Task: estimate the r2SCAN result for ordered Ge0.5Si0.5O2 (Pmma, No. 51).
Answer: calculated minimum vertical band gap 4.825 eV

Q: What does MACE-MPA-0 (machine-learned potential) give for Ag3Al (Fm-3m, No. 225) (remark: without LO-TO splitting)?
A: The highest Γ-point phonon frequency is 192 cm⁻¹.

Q: What does HSE06@PBE give for SnGe2SiO8 (Cmm2)?
A: The calculated E_gap is 3.62 eV.

Task: estimate the PBE result for chalcopyrite copper aluminum diselenide.
Answer: calculated E_gap 0.86 eV
Measurements on it find a band gap of 2.7 eV (chalcopyrite, 298 K).

Task: estimate the GFN1-xTB (tight binding) result for NbRu3O8 (R-3, No. 148) (under uniaxial strain of -1.2% in the [1-100] direction).
Answer: elastic strain energy 0.294 meV per atom and axial stress under uniaxial loading (tensile positive) -1.245 GPa

Task: estimate the PET-OMat-S (machine-learned potential) result for PbSb (P4/mmm, No. 123).
Answer: heat of formation 0.12 eV atom⁻¹

Task: estimate the HSE06 result for HfSn3O8 (Pmmm, No. 47) (under an applied pressure of 6 GPa).
Answer: calculated minimum vertical band gap 2.712 eV

Task: estimate the PBE result for Y2Re4SiGeC2 (Amm2) (+1.6% biaxial strain in the (001) plane).
Answer: density of states within about 0.2 eV of the Fermi energy 0.478 states/eV per atom

Q: What does MACE-MPA-0 (machine-learned potential) give for GaBAsSb (P3m1)?
A: The lowest zone-center optical phonon frequency (negative if imaginary) is 48.04 cm⁻¹.

Task: estimate the LDA result for willemite-II silicon nitride.
Answer: incompressibility 263 GPa
In the lab, Si3N4 (phase not stated) shows a bulk modulus of 235 GPa (ceramic).

Task: estimate the PBE result for TlCu4Se3 (P4/mmm) (-2% uniaxial strain along [001]).
Answer: calculated E_gap 0.00 eV

Q: What does r2SCAN give for ordered Hg0.25Zn0.75Se0.5Te0.5 (Pmm2, No. 25)?
A: The volume is 27.0 Å³ per atom.